First-principles data

When β-Si3N4 (space group P63/m) (started as P63) is calculated with PBE+D3(BJ) (remark: doubtful: it includes the strain energy of another functional's geometry), the energy relative to the I-43d phase is -74.25 meV per atom.